Calculated properties

4H-SiC [P63mc], interstitial P, in the lowest form on its migration path | HSE06 (remark: a rival form or path lies close; not checked against measurements) | minimum eigenvalue of the elastic dipole tensor P(q = -1), electron chemical potential at the VBM (positive for a defect that expands the host): 24.7 eV | P_2 (principal elastic dipole components ordered P_1 ≤ P_2 ≤ P_3, positive = expansive), q = -1, E_F = E_VBM: 34.3 eV | largest principal value of the elastic dipole tensor in charge state -1 with the Fermi level at the VBM (positive for lattice expansion): 40.1 eV
wurtzite GaN [P63mc], Pb on Ga's site, in its lowest form at each charge | HSE06 (remark: not checked against measurements) | P_min (q = 0), lowest principal value of the elastic dipole tensor P_ij (P > 0 for expansion): 16.0 eV | second-largest principal component of the elastic dipole tensor for charge state 0 (positive if the defect expands the lattice): 16.0 eV | highest principal component of the elastic dipole tensor, P_max (charge state 0, positive for expansion of the host): 17.1 eV
c-Si, defect pair of substitutional zinc and substitutional gallium, lowest-energy structure taken separately for each charge | DD-r2SCAN | minimum eigenvalue of the elastic dipole tensor P(q = -1), electron chemical potential at the VBM (positive for a defect that expands the host): -4.1 eV | P_2 (principal elastic dipole components ordered P_1 ≤ P_2 ≤ P_3, positive = expansive), q = -1, E_F = E_VBM: 8.5 eV | largest principal value of the elastic dipole tensor in charge state -1 with the Fermi level at the VBM (positive for lattice expansion): 8.5 eV
zinc-blende Si0.5Ge0.5 [F-43m], interstitial boron, chemically ordered alloy, most stable configuration at every charge state | DD-r2SCAN (remark: not checked against measurements) | minimum eigenvalue of the elastic dipole tensor P(q = -1), electron chemical potential at the VBM (positive for a defect that expands the host): -7.2 eV | P_2 (principal elastic dipole components ordered P_1 ≤ P_2 ≤ P_3, positive = expansive), q = -1, E_F = E_VBM: -5.4 eV | largest principal value of the elastic dipole tensor in charge state -1 with the Fermi level at the VBM (positive for lattice expansion): 17.6 eV
monoclinic HfO2 [P2_1/c], gold atom occupying a hafnium lattice site, lowest-energy structure taken separately for each charge | r²SCAN (remark: not checked against measurements) | minimum eigenvalue of the elastic dipole tensor P(q = +1), electron chemical potential at the VBM (positive for a defect that expands the host): -8.2 eV | P_2 (principal elastic dipole components ordered P_1 ≤ P_2 ≤ P_3, positive = expansive), q = +1, E_F = E_VBM: 1.3 eV | largest principal value of the elastic dipole tensor in charge state +1 with the Fermi level at the VBM (positive for lattice expansion): 8.4 eV
α-Al2O3 [R-3c], defect pair of interstitial hydrogen and a germanium atom occupying an aluminum lattice site, lowest-energy structure taken separately for each charge | HSE06 (remark: not checked against measurements) | minimum eigenvalue of the elastic dipole tensor P(q = -2), electron chemical potential at the VBM (positive for a defect that expands the host): 15.1 eV | P_2 (principal elastic dipole components ordered P_1 ≤ P_2 ≤ P_3, positive = expansive), q = -2, E_F = E_VBM: 38.3 eV | largest principal value of the elastic dipole tensor in charge state -2 with the Fermi level at the VBM (positive for lattice expansion): 38.3 eV
β-N4Si3 [P6_3/m], interstitial boron, in the lowest-energy configuration along its migration path | r²SCAN (remark: a rival form or path lies close; not checked against measurements) | minimum eigenvalue of the elastic dipole tensor P(q = -1), electron chemical potential at the VBM (positive for a defect that expands the host): 1.8 eV | P_2 (principal elastic dipole components ordered P_1 ≤ P_2 ≤ P_3, positive = expansive), q = -1, E_F = E_VBM: 18.7 eV | largest principal value of the elastic dipole tensor in charge state -1 with the Fermi level at the VBM (positive for lattice expansion): 32.7 eV
wurtzite AlN [P6_3mc], defect pair of a boron atom occupying an aluminum lattice site and a boron atom occupying an aluminum lattice site, lowest-energy structure taken separately for each charge | DD-r2SCAN (remark: the pair may not be bound; not checked against measurements) | P_min (q = 0), lowest principal value of the elastic dipole tensor P_ij (P > 0 for expansion): -28.5 eV | second-largest principal component of the elastic dipole tensor for charge state 0 (positive if the defect expands the lattice): -28.1 eV | highest principal component of the elastic dipole tensor, P_max (charge state 0, positive for expansion of the host): -25.8 eV
GaInO4Zn [P2/m], defect pair of the oxygen self-interstitial and a silicon atom occupying a gallium lattice site, ordered-cation model, ground-state structure for each q | r²SCAN (remark: not checked against measurements) | minimum eigenvalue of the elastic dipole tensor P(q = -1), electron chemical potential at the VBM (positive for a defect that expands the host): -4.1 eV | P_2 (principal elastic dipole components ordered P_1 ≤ P_2 ≤ P_3, positive = expansive), q = -1, E_F = E_VBM: 4.7 eV | largest principal value of the elastic dipole tensor in charge state -1 with the Fermi level at the VBM (positive for lattice expansion): 9.6 eV
quartz (O2Si) [P3_221], interstitial iridium, lowest-energy structure taken separately for each charge | DD-r2SCAN (remark: the supercell may bias an open shell's anisotropy; not checked against measurements) | minimum eigenvalue of the elastic dipole tensor P(q = +2), electron chemical potential at the VBM (positive for a defect that expands the host): -3.5 eV | P_2 (principal elastic dipole components ordered P_1 ≤ P_2 ≤ P_3, positive = expansive), q = +2, E_F = E_VBM: 4.3 eV | largest principal value of the elastic dipole tensor in charge state +2 with the Fermi level at the VBM (positive for lattice expansion): 6.5 eV
zinc-blende GaP [F-43m], interstitial boron, in the lowest-energy configuration along its migration path | r²SCAN (remark: not checked against measurements) | minimum eigenvalue of the elastic dipole tensor P(q = +1), electron chemical potential at the VBM (positive for a defect that expands the host): 0.8 eV | P_2 (principal elastic dipole components ordered P_1 ≤ P_2 ≤ P_3, positive = expansive), q = +1, E_F = E_VBM: 8.2 eV | largest principal value of the elastic dipole tensor in charge state +1 with the Fermi level at the VBM (positive for lattice expansion): 18.0 eV